Computed values

Compound  Theory  First product's Hirshfeld charge on aluminum [e]  Length of the newly formed O–H bond in the second product [angstrom]  BO_Mayer(O–H) of the new bond in product 2  q_Hirshfeld(O) in product 2 [e]
gas-phase reaction Al(CH3CH(CH3)O)(CH3)2 + O → Al(CH3C(CH3)O)(CH3)2 + OH, an abstraction  ωB97X-D3(BJ)  0.62  0.98  0.99  -0.17